Simulation summary

* tetragonal Ti₂Ir₃In in P4/mmm: r2SCAN meta-GGA absorptive part of the interband relative permittivity at 3 eV 21, absorptive part of the interband relative permittivity at 5 eV 15
* tetragonal Hf₂GaSb₃ in P-4m2: r2SCAN meta-GGA absorptive part of the interband relative permittivity at 0.5 eV 26, absorptive part of the interband relative permittivity at 0.75 eV 23, absorptive part of the interband relative permittivity at 1 eV 23, absorptive part of the interband relative permittivity at 1.25 eV 19, absorptive part of the interband relative permittivity at 1.5 eV 13, absorptive part of the interband relative permittivity at 2 eV 15
* tetragonal Mg₄Ag₃Al in P4/mmm: r2SCAN meta-GGA absorptive part of the interband relative permittivity at 3 eV 6.0, absorptive part of the interband relative permittivity at 5 eV 1.6
* half-Heusler NbCoSb: r2SCAN meta-GGA absorptive part of the interband relative permittivity at 3 eV 17, absorptive part of the interband relative permittivity at 5 eV 10
* D03 Fe₃Ge: r2SCAN meta-GGA absorptive part of the interband relative permittivity at 3 eV 11, absorptive part of the interband relative permittivity at 5 eV 6.7
* monoclinic Ca₃Ni₂As₄ in C2/m: r2SCAN meta-GGA absorptive part of the interband relative permittivity at 0.5 eV 11, absorptive part of the interband relative permittivity at 0.75 eV 9.3, absorptive part of the interband relative permittivity at 1 eV 8.6, absorptive part of the interband relative permittivity at 1.25 eV 11, absorptive part of the interband relative permittivity at 1.5 eV 16, absorptive part of the interband relative permittivity at 2 eV 19
* CaLaPd2Pt6B2 in P6/mmm: r2SCAN meta-GGA absorptive part of the interband relative permittivity at 3 eV 16, absorptive part of the interband relative permittivity at 5 eV 6.3
* rhombohedral Ba₂Pd₅Au₁₂ in R-3m: r2SCAN meta-GGA absorptive part of the interband relative permittivity at 3 eV 12, absorptive part of the interband relative permittivity at 5 eV 4.6